DFT results

aqueous cleavage of the Si-O bond of Si-OH at a corner of the cube Si8O12, whose other corners bear H (a cluster model of SiO2) by HF, with 3 extra explicit water molecules and 1 M etchant, via an associative route by ωB97M-V/C-PCM//B3LYP-D4 (remark: this method missed its lab check; in ωB97M-V/SMD it lies below a neighboring minimum, so is no barrier from that side) -> Gibbs energy of the first transition state relative to the separated reactants (Si-F forms and H transfer, 25 °C) 40.7 kJ/mol
aqueous cleavage of the Si-O bond of Si(OSiH3)2(OH)-OSiH3 (a cluster model of SiO2) by water (helped by NH4⁺), with 3 extra explicit water molecules and 1 M etchant, via an associative route by ωB97M-V/C-PCM//B3LYP-D4 (remark: this method missed its lab check; in ωB97M-V/SMD it lies below a neighboring minimum, so is no barrier from that side) -> Gibbs energy of the first transition state relative to the separated reactants (Si-O forms and 2 H transfers, 25 °C) 100.7 kJ/mol, Gibbs energy of the second transition state relative to the separated reactants (H transfer, 25 °C) 87.8 kJ/mol, Gibbs energy of the third transition state relative to the separated reactants (Si-O breaks, 25 °C) 79.9 kJ/mol
bond-cleaving attack of water, assisted by H₃PO₄, on the Si–N bond of the SiON cluster model Si(OSiH₃)(NH₂)₂-NHSiH₃ in the aqueous phase, with 3 extra explicit water molecules and 1 M etchant, via an associative route by r²SCAN-D4/SMD//B3LYP-D4 (remark: this method missed its lab check; no saddle was found, so a constrained structure stands in for it) -> Gibbs energy of the first transition state relative to the separated reactants (Si-O forms, 25 °C) 23.0 kJ/mol
aqueous-phase oxidation of Ge(SiH₃)(OH)₂-SiH₃ (a model cluster for SiGe) with H₂O₂ at the Ge-Si bond, microsolvated by 2 additional H2O, c(etchant) = 1 mol/L, oxidation in multiple steps by ωB97M-V/C-PCM//B3LYP-D4 (remark: this method missed its lab check; in ωB97M-V/SMD it lies below a neighboring minimum, so is no barrier from that side) -> Gibbs energy of the first transition state relative to the separated reactants (Si-O forms and 2 H transfers, 25 °C) 82.1 kJ/mol, Gibbs energy of the second transition state relative to the separated reactants (H transfer, 25 °C) 79.8 kJ/mol